Simulation summary

r2SCAN+SOC gives a sheet of GeBiGaTe4 (C2/m) (2 layers) an IP of 4.82 eV.

HSE06 gives the (110) surface of ScZrIrAg (F-43m) (7.0 Å film) a work function of 3.87 eV.

PBEsol predicts that Zn2Ir3 (R-3m, no. 166) has an average DOS within approximately ±0.4 eV of the Fermi level of 0.692 states/eV per atom.

SevenNet-0+D3(BJ) (machine-learned potential) predicts that Pt3Cs2S4 (Fmmm, no. 69) has a Hill-averaged shear modulus GH of 6.46 GPa, an E_Hill of 17.48 GPa, a polycrystalline Poisson's ratio ν (Hill average) of 0.353, a longitudinal sound velocity vl (polycrystalline) of 2.031 km s⁻¹, a vt (polycrystal) of 0.967 km s⁻¹ and a Debye temperature derived from elastic moduli of 109.1 K.

r2SCAN gives a Zn atom occupying a Si lattice site (Zn_{Si}) (site 1 of 2) in AgLaCaSi3 (Fmmm, no. 69) (1 of 12 replaced) an average DOS within approximately ±0.4 eV of the Fermi level of 0.336 states/eV per atom.

HSE06 gives a Pd3Co3Fe(010) slab (Imm2, no. 44) (slab thickness = 5.3 Å) (remark: doubtful: it includes the strain energy of another functional's geometry) a surface energy of 1.67 J m⁻².

PBEsol+DMFT gives AlCu5Ni6 (Immm, no. 71) a computed electronic band gap of 0.00 eV.

r2SCAN+SOC predicts that a Ga3NAsSb(100) slab (Imm2, no. 44) (slab thickness = 5.6 Å) (remark: doubtful: it includes the strain energy of another functional's geometry) has a surface energy of 0.57 J m⁻².